DFT results

rev-vdW-DF2 gives the band of the Ru-C stretch of C bonded to O and Ru (one mode per cell) at the reacting site before the step W(CO)5* → W(CO)4* + CO* (earlier: W(CO)6 dissociates at its bond to CO) on bare Ru(0001) (1.0 nm² cell) (remark: not checked against measurements) an infrared intensity (per cell, field normal to the surface) of 0.2 km/mol. r²SCAN+rVV10 predicts that the band of the Mo-O stretch of O bonded to Mo (one mode per cell) at the reacting site after the step MoO2Cl2 → MoO2Cl* + Cl* on bare (010)-oriented β-Ga2O3 surface (1.4 nm² cell) (remark: not checked against measurements; other bonds also changed, which the equation doesn't show; the product may have lower forms) has an infrared intensity (per cell, field normal to the surface) of 61 km/mol. GGA-PBEsol gives the band of the symmetric Al-C stretch of CH3 bonded to Al (one mode per cell) at the reacting site after the step O-SiMe3* + AlMe3 → O-AlMe2* + SiMe4 (earlier: SiMe3(NMe2) binds at O-H and loses NMe2 as HNMe2) on α-cristobalite SiO2(101) with a single-silanol density of 4.9 nm⁻² (1.6 nm² cell) (remark: not checked against measurements; the product may have lower forms; less sure, as it couples to atoms that were held; rough, from few k-points) an infrared intensity (per cell, summed over both in-plane directions) of 6.7 km/mol. r²SCAN+rVV10 predicts that the band of the bend of OH bonded to two Hf (mixed with the antisymmetric Hf-O stretch of OH bonded to two Hf; the 5th highest in wavenumber of 5 such; one mode per cell) at the reacting site before the step O-H* + HfCl4 → O-HfCl3* + HCl on hydroxylated m-HfO2(001) (7.6 μ-OH per nm²) (1.1 nm² cell) (remark: not checked against measurements; less sure, as it couples to atoms that were held) has an infrared intensity (per cell, field normal to the surface) of 0.2 km/mol. rev-vdW-DF2 predicts that the band of the up-and-down vibration of H bonded to three Mo (mixed with the in-plane vibration of H bonded to three Mo; the lower in wavenumber of 2 such; one mode per cell) at the reacting site after the step SiH3* → SiH2* + H* (earlier: SiH4 dissociates at its bond to H) on bare Mo(110) (1.1 nm² cell) (remark: not checked against measurements; the product may have lower forms) has an infrared intensity (per cell, field normal to the surface) of 0.0 km/mol. GGA-PBEsol predicts that the band of the bend of OH bonded to two Al (mixed with the bend of OH bonded to two Al and Ti; the 2nd highest in wavenumber of 3 such; one mode per cell) at the reacting site after the step O-SiMe3* + TiCl4 → O-TiCl3* + SiMe3Cl (earlier: SiMe3(NMe2) binds at O-H and loses NMe2 as HNMe2) on hydroxylated alpha-Al2O3 (0001) carrying 15.3 × 10¹⁴ bridging OH/cm² (1.4 nm² cell) (remark: not checked against measurements; the product may have lower forms; less sure, as it couples to atoms that were held) has an infrared intensity (per cell, field normal to the surface) of 24 km/mol. rev-vdW-DF2 predicts that the band of the scissor of SH2 bonded to Zn (the higher in wavenumber of 2 such; one mode per cell) at the reacting site after the step S-H* + SiMe3(NMe2) → S-SiMe3* + HNMe2 on (110) face of zinc-blende ZnS covered with one H2S per outermost zinc atom, with one in three molecules dissociated into SH and H (1.2 nm² cell) (remark: not checked against measurements; the product may have lower forms) has an infrared intensity (per cell, field normal to the surface) of 0.4 km/mol. rev-vdW-DF2 predicts that the band of the Ga-O stretch of O bonded to Ga and Si (one mode per cell) at the reacting site before the step O-H* + O-SiH2(NHtBu)* → (O)2SiH2* + tBuNH2 (earlier: SiH2(NHtBu)2 binds at O-H and loses NHtBu as tBuNH2) on amorphous InGaZnO4 with 6.9 OH per nm² (1.2 nm² cell) (remark: not checked against measurements; one small patch, and a learned potential made the glass) has an infrared intensity (per cell, field normal to the surface) of 1.5 km/mol. GGA-PBEsol predicts that the band of the antisymmetric C-H stretch of CH3 bonded to N (one mode per cell) at the reacting site after the step N-Hf(NH2)(NEtMe)2* + NH3 → N-Hf(NH2)2(NEtMe)* + HNEtMe (earlier: Hf(NEtMe)4 binds at N-H and loses NEtMe as HNEtMe, then NH3 replaces the grafted group's NEtMe with NH2, releasing HNEtMe) on β-Si3N4(0001) surface terminated with 6.0 NH2 and 6.0 NH per nm² (1.5 nm² cell) (remark: not checked against measurements; the product may have lower forms; rough, from few k-points) has an infrared intensity (per cell, summed over both in-plane directions) of 23 km/mol. r²SCAN+rVV10 gives the band of the symmetric stretch of H bonded to Ru and Si (mixed with the antisymmetric stretch of H bonded to Ru and Si; one mode per cell) at the reacting site after the step Si-H* + Ru(EtCp)(dmpd) → Si-Ru(EtCp)* + Hdmpd (dmpd = 2,4-dimethylpentadienyl) on H-terminated Si(100)-(2×1) (one H per dimer atom) (1.2 nm² cell) (remark: not checked against measurements; the product may have lower forms) an infrared intensity (per cell, field normal to the surface) of 8.9 km/mol. rev-vdW-DF2 gives the band of the O-H stretch of weakly hydrogen-bonded OH bonded to three La (the higher in wavenumber of 2 such; one mode per cell) on hydroxylated hexagonal La2O3(0001) surface with 10.0 OH/nm² (1.2 nm² cell) (remark: not checked against measurements; one of several forms of this termination) an infrared intensity (per cell, field normal to the surface) of 5.7 km/mol. HSE06-D3(BJ) gives the band of the C-H stretch of CH3 bonded to N (the 6th highest in wavenumber of 6 such; one mode per cell) at the reacting site after the step Hf(NMe2)4 → Hf(NMe2)3* + NMe2* on bare (10-10) surface of AlN (0.9 nm² cell) (remark: not checked against measurements; this method's intensities are noisy here, and weak ones by twofold or more; the product may have lower forms) an infrared intensity (per cell, field normal to the surface) of 34 km/mol. r²SCAN+rVV10 gives the band of the O-H stretch of OH bonded to two Zr (one mode per cell) at the reacting site before the step O-H* + SiMe3(NMe2) → O-SiMe3* + HNMe2 on hydroxylated m-ZrO2(001) (7.5 μ-OH per nm²) (1.1 nm² cell) (remark: not checked against measurements) an infrared intensity (per cell, field normal to the surface) of 11 km/mol. rev-vdW-DF2 predicts that the band of the antisymmetric deformation of CH3 bonded to Ir (mixed with the antisymmetric deformation of CH3 bonded to Ga; 2 modes per cell) at the reacting site after the step GaMe3 → GaMe2* + Me* on Ir(111) (clean) (1.0 nm² cell) (remark: not checked against measurements; the product may have lower forms) has an infrared intensity (per cell, field normal to the surface) of 0.2 km/mol. rev-vdW-DF2 gives the band of the Ge-O stretch of OH bonded to Ge (2 modes per cell) at the reacting site after the step O-H* + HfCl4 → O-HfCl3* + HCl on Ge(100)-(2×1) with coadsorbed OH and H (one pair per dimer, all OH along one edge of the dimer row) (1.3 nm² cell) (remark: not checked against measurements; the product may have lower forms) an infrared intensity (per cell, field normal to the surface) of 24 km/mol.